Computed values

transition-state theory on rev-vdW-DF2//r2SCAN+rVV10 gives the reaction Mo(PhEt)2 → Mo(PhEt)* + PhEt (Mo(PhEt)2 = bis(ethylbenzene)molybdenum) on SiOCH, modeled as methylated amorphous SiO2 with 2.8 Si-CH3 and 1.4 OH per nm² (1.45 nm² surface unit cell, gas-phase pressure of 10 Pa) (remark: not checked against measurements; one patch of a glass that a learned potential made; the slab may have a lower form) an Arrhenius activation energy of the gaseous product's desorption step, 250 °C of 0.52 eV and a base-10 logarithm of the product desorption rate constant in s⁻¹ at 250 °C of 12.8.
transition-state theory on optB88-vdW//r2SCAN+rVV10 predicts that the reaction O-H* + HfCp(NMe2)3 → O-Hf(C5H5)(NMe2)2* + HNMe2 (HfCp(NMe2)3 = (cyclopentadienyl)tris(dimethylamido)hafnium) on hydroxylated monoclinic HfO2(-111) surface with 2.3 terminal and 2.3 bridging OH groups per nm² (1.31 nm² surface unit cell, gas-phase pressure of 10 Pa) (remark: not checked against measurements) has an Arrhenius activation energy of the gaseous product's desorption step, 250 °C of 0.63 eV and a base-10 logarithm of the product desorption rate constant in s⁻¹ at 250 °C of 12.4.
transition-state theory on r2SCAN+rVV10 predicts that the reaction C3H7O* + H2 → iPrOH + H* at a full inhibitor layer of isopropanol (bound by iPrOH → C3H7O* + ½ H2; 5.0 per nm²) on TiN(100) (clean surface) (1.78 nm² surface unit cell, gas-phase pressure of 10 Pa) (remark: this method missed its lab check on layers' densities and losses; the reference surface relaxed to a lower form) has an Arrhenius activation energy of the gaseous product's desorption step, 250 °C of 1.02 eV, a base-10 logarithm of the Arrhenius A factor for release of the gaseous product from the surface, in s⁻¹, at 250 °C of 18.6, a base-10 logarithm of the product desorption rate constant in s⁻¹ at 250 °C of 8.7 and a decadic logarithm of the reaction probability per incident molecule at 250 °C of -14.3.
transition-state theory on r2SCAN+rVV10 predicts that the reaction Si-H* + MoO2Cl2 → Si-MoO2Cl* + HCl (with one of its O inserted into a bond of the surface) on 2×1-reconstructed Si(100) with both atoms of each dimer terminated by one H apiece (1.18 nm² surface unit cell, gas-phase pressure of 10 Pa) (remark: not checked against measurements; a lower, reacted state exists; a structure isn't fully relaxed; other bonds change too; with estimated vibrations) has an Arrhenius activation energy of the gaseous product's desorption step, 250 °C of 0.47 eV, a base-10 logarithm of the Arrhenius A factor for release of the gaseous product from the surface, in s⁻¹, at 250 °C of 14.4 and a base-10 logarithm of the product desorption rate constant in s⁻¹ at 250 °C of 9.8.
transition-state theory on r2SCAN+rVV10 gives the reaction [C8H17O3P]H* + Hf(NMe2)4 → [C8H17O3P]Hf(NMe2)3* + HNMe2 (Hf(NMe2)4 = tetrakis(dimethylamido)hafnium) at a full inhibitor layer of octylphosphonic acid (bound by OctPO3H2 + NH2* → PC8H18O3* + NH3; 4.3 per nm²), less one molecule per cell, on amorphous Si3N4 with 4.3 NH2 and 4.3 NH per nm² (1.16 nm² cell, gas at 10 Pa) (remark: not checked against measurements; its edge-sharing tetrahedra may be unusually reactive; one patch of a glass that a learned potential made; the reference layer relaxed to a lower form; the slab has a lower form; with estimated vibrations) an Arrhenius activation energy of the gaseous product's desorption step, 250 °C of 0.61 eV, a base-10 logarithm of the Arrhenius A factor for release of the gaseous product from the surface, in s⁻¹, at 250 °C of 18.1 and a base-10 logarithm of the product desorption rate constant in s⁻¹ at 250 °C of 12.3.
transition-state theory on rev-vdW-DF2//r2SCAN+rVV10 gives the reaction C8H11O3Si* + H2 → C8H12O3Si + H* at a full inhibitor layer of trimethoxy(phenyl)silane (bound by SiPh(OMe)3 + H* → SiC8H11O2* + CH4O; 1.8 per nm²) on amorphous Al2O3 with 7.2×10¹⁴ OH/cm² (1.11 nm² surface unit cell, gas-phase pressure of 10 Pa) (remark: r2SCAN+rVV10 missed its lab check on layers' densities and losses; one patch of a glass that a learned potential made; other bonds change too; the slab has a lower form; with estimated vibrations) an Arrhenius activation energy of the gaseous product's desorption step, 250 °C of 1.48 eV and a base-10 logarithm of the product desorption rate constant in s⁻¹ at 250 °C of 7.0.